First-principles data

r2SCAN on HSE06 geometries gives tin incorporated on the gallium sublattice complexed with a hydrogen interstitial defect (Sn<sub>Ga</sub>–H<sub>i</sub>) in wurtzite GaN (charge +1, spin 1/2, about Cs symmetry, nucleus: Ga with 4 N at 1.93 to 1.96 Å, 3.23 Å from the atom with the most spin, mean of 2 alike) (remark: this charge is never the stable one; the isotropic part lacks core polarization; in a test radical the isotropic part was over 25% off the all-electron value) a Fermi contact term for ⁶⁹Ga of -11.3 MHz and an anisotropic part (A∥ − a<sub>iso</sub>)/2 of the ⁶⁹Ga hyperfine interaction of -0.54 MHz.